| crystal | symmetry | functional | result |
|---|---|---|---|
| tetragonal LaCrGa5 | P4/mmm | r2SCAN | maximum local spin magnetic moment μ_spin within a sphere 3.00 μB |
| triclinic AgH2Cl4 | P-1 | r²SCAN+rVV10 | maximum local spin magnetic moment μ_spin within a sphere 0.37 μB |
| Y6Co2Ga | Immm | r2SCAN | maximum local spin magnetic moment μ_spin within a sphere 1.16 μB |
| monoclinic Ba2PuTaO6 | C2/m | r²SCAN+U | maximum local spin magnetic moment μ_spin within a sphere 4.34 μB |
| CoZn5 | P-62m | r2SCAN | maximum local spin magnetic moment μ_spin within a sphere 1.30 μB |
| tetragonal U2Pt2In | P4/mbm | r2SCAN | maximum local spin magnetic moment μ_spin within a sphere 2.17 μB; energy change from the most favourable altermagnetic order to the most favourable competing order -13 meV per magnetic atom |
| orthorhombic Pb2PdUS5 | Cmc2_1 | r2SCAN | maximum local spin magnetic moment μ_spin within a sphere 1.27 μB; avg. spin splitting (VBM − 1 eV to VBM) 0.009 eV; splitting between spin-up and spin-down bands averaged over the bottom 1 eV of empty states 0.002 eV; energy change from the most favourable altermagnetic order to the most favourable competing order 0.7 meV per magnetic atom |
| Tl3PaU2Te6 | C2/m | r²SCAN+rVV10 | maximum local spin magnetic moment μ_spin within a sphere 2.76 μB |
| monoclinic U2SnS6 | C2/m | r²SCAN+rVV10 | maximum local spin magnetic moment μ_spin within a sphere 1.26 μB |
| trigonal Rb3Am(PO4)2 | P-3m1 | r2SCAN | maximum local spin magnetic moment μ_spin within a sphere 5.44 μB |
| Y2MnPt4Al3 | P-4m2 | r2SCAN | maximum local spin magnetic moment μ_spin within a sphere 3.82 μB |
| trigonal Hf5Mn7 | P-3m1 | r2SCAN | maximum local spin magnetic moment μ_spin within a sphere 3.25 μB |
| rhombohedral Cr2Rh2N | R-3m | r2SCAN | maximum local spin magnetic moment μ_spin within a sphere 1.87 μB |
| TlMgCrF6 | Ima2 | r²SCAN+U | maximum local spin magnetic moment μ_spin within a sphere 2.39 μB; avg. spin splitting (VBM − 1 eV to VBM) 0.007 eV; splitting between spin-up and spin-down bands averaged over the bottom 1 eV of empty states 0.008 eV; energy change from the most favourable altermagnetic order to the most favourable competing order -0.1 meV per magnetic atom |
| rhombohedral Hf2MnAl3 | R-3m | r2SCAN | maximum local spin magnetic moment μ_spin within a sphere 3.25 μB |
| monoclinic C14H10Cl4Fe2N8 | P2_1/c | r²SCAN+rVV10 | maximum local spin magnetic moment μ_spin within a sphere 3.43 μB; energy change from the most favourable altermagnetic order to the most favourable competing order -5.4 meV per magnetic atom |